Computed values

hcp Ru (space group P63/mmc), Ag migration by the vacancy mechanism, path: the lowest for long-range travel, on Ru's site, paired with a vacancy of Ru by RPBE -> migration barrier 2.24 eV
SiI₂N(C(CH₃)(NCH(CH₃)₂))(CH(CH₃)₂)* → SiIN(C(CH₃)(NCH(CH₃)₂))(CH(CH₃)₂)* + I* on the Ni/Si-terminated NiSi(111) surface by rev-vdW-DF2 (remark: the saddle has no imaginary mode on a rigid slab; close to its periodic image, so may depend on the cell's size) -> length of the breaking Si-I bond in the transition state 3.75 Å, net Bader charge of the adsorbate at the transition state -0.54 e, E_ZPE(TS) − E_ZPE(IS) -0.01 eV
isolated neutral Co–Tc atom pair, in the lowest electronic state located by scalar-relativistic r²SCAN -> HOMO energy at 1.2 Å -3.31 eV, HOMO energy at 1.3 Å -3.32 eV, HOMO energy at 1.4 Å -3.35 eV, HOMO energy at 1.5 Å -3.72 eV, HOMO energy at 1.6 Å -3.83 eV, HOMO energy at 1.8 Å -4.17 eV
In-substituted anatase TiO₂ with 2 In on the Ti sublattice and 1 vacancy on the O sublattice per 12 f.u., stress-free P1 structure, lowest-energy arrangement identified by DD-PBE0 on r²SCAN+rVV10 geometries (remark: not checked against measurements) -> calculated E_gap 4.36 eV
bare β-Si3N4(0001), etch step *Si + *NH2 + HCl(g) → *Si-Cl + NH3(g) (HCl turning NH2 into NH3; once the site has reacted with 2 HCl), 1.50 nm² cell by rev-vdW-DF2//r²SCAN+rVV10 (remark: not checked against measurements; the surface is metastable, as it has a lower form) -> barrier height ΔE‡ above the adsorbed pre-reaction complex 0.53 eV, energy of the transition state with respect to the infinitely separated reactants -0.13 eV, reverse barrier height measured from the adsorbed product state 1.97 eV, largest forward energy span between any two states of the reaction profile, including desorption 1.92 eV
Hf(C₃H₂O₄)(OH)₂(H₂O)₃ + C₃H₄O₄ = Hf(C₃H₂O₄)₂(H₂O)₃ + 2 H₂O (aqueous), ligand, in any protonation state: malonate by PBE0-D3(BJ)/SMD//B3LYP-D4 with no outer waters (remark: not checked against measurements, and ωB97M-V/SMD's mean absolute error on binding constants is 8.1 log units) -> log K at 25 °C 7.6
α-cristobalite SiO₂(101) slab bearing 4.9 single silanols (≡Si-OH) per square nanometer of surface, band of the O-H stretch of OH bonded to Si (2 modes per cell) at the reacting site before the step O-H* + InMe3 → O-InMe2* + CH4, computational cell 1.6 nm² in area by rev-vdW-DF2 (remark: not checked against measurements) -> out-of-plane IR intensity per cell 6.0 km/mol
non-crystalline In–Ga–Zn oxide with [In]:[Ga]:[Zn] = 2:1:1, O atom (bonded to 1 In and 2 Ga; 3.25 Å from the defect) at an O vacancy holding one H (charge -1; as H on metal; the missing O was bonded to 2 In and 1 Ga; nearest metals Ga at 1.5 Å, In at 1.7 Å, In at 2.3 Å, Ga at 3.8 Å and In at 3.9 Å) by DFT-r2SCAN (remark: such values missed their lab check; a learned potential made the glass; metals trap two of the electrons, and in HSE06 such forms are almost never as stable as charge +1) -> ¹⁷O quadrupolar coupling constant C_Q 4.88 MHz, quadrupole asymmetry parameter η 0.61
zinc-blende AlP (space group No. 216), S_P defect, net charge +1 per defect, number density 1 x 10^20/cm^3, scattering by free charge carriers excluded by PBEsol (partly with r²SCAN force constants) + T-matrix and Boltzmann transport (remark: the same calculation in r2SCAN missed its lab check on dopants that give free carriers) -> lattice thermal conductivity at room temperature with defect scattering from the mass difference only 82.6 W/(m·K)
amorphous oxide of In and Ga in the atomic ratio 1:1, Ga atom (bonded to 5 O; 3.18 Å from the defect) at an O vacancy (charge 0; the missing O was bonded to 1 In and 2 Ga; nearest metals Ga at 1.7 Å, Ga at 1.7 Å, In at 2.5 Å, In at 2.9 Å and Ga at 3.2 Å) by HSE06 on r²SCAN geometries (remark: such values missed their lab check; a learned potential made the glass) -> ⁷¹Ga QCC (C_Q) 23.5 MHz
amorphous InGaZnO₄ (a-InGaZnO₄), 14 O atoms (those within 4 Å of the defect) at an O vacancy holding one H (charge +1; as H on metal; the missing O was bonded to 2 Ga and 2 Zn; nearest metals Zn at 1.7 Å, Ga at 1.7 Å, Ga at 2.3 Å, Zn at 2.6 Å and Zn at 3.6 Å) by DFT-r2SCAN (remark: not checked against measurements; a learned potential made the glass; without the cell's charged background, about 0.2 eV higher per unit of positive charge) -> average initial-state O 1s BE shift vs. the same atoms in the defect-free cell -0.04 eV
non-crystalline In–Ga–Zn oxide with [In]:[Ga]:[Zn] = 2:1:2, O atom (bonded to 2 In, 1 Ga and 1 Zn; 2.91 Å from the defect) at an O vacancy (charge 0; the missing O was bonded to 2 In and 2 Zn; nearest metals Zn at 1.6 Å, Zn at 1.7 Å, In at 1.9 Å, In at 2.6 Å and Ga at 3.4 Å) by DFT-r2SCAN (remark: not checked against measurements; a learned potential made the glass; with the core hole its sign may differ) -> O 1s BE shift (initial state only) vs. mean O BE of the defect-free film 0.06 eV, defect-induced initial-state shift in the O 1s binding energy of the same atom 0.00 eV